Bi2AsSe in R-3m; MACE-MPA-0 (machine-learned potential) (remark: doubtful: it relaxed to a cell whose proportions differ from the given one's by over 8%); formation enthalpy -0.14 eV per atom